RPBE//rev-vdW-DF2 gives CH2CHCH2_ad → CH2CCH2_ad + H_ad on δ-Ni2Si (100) (Ni-terminated, axes b < a < c) (remark: not checked against measurements) a ΔE of reaction with adsorbates at infinite separation of 0.84 eV.

PBE0-D3(BJ)//ωB97X-D3(BJ) gives the gas-phase addition MoOF4 + BH3 → MoH(BH2O)F4 (remark: not checked against measurements) a relative enthalpy ΔH of the singlet TS in step 1 of 2 at 298 K (separated reactants as zero) of 1.5 kJ mol⁻¹.